Computed values

ZrPtZn2 in Cmcm by HSE06 -> electronic density of states near the Fermi level (within about 0.2 eV) 0.252 states/eV per atom
tetragonal Ba₄BiITe₂ in I4/mmm, tetragonal by PBEsol -> bulk modulus B0 28 GPa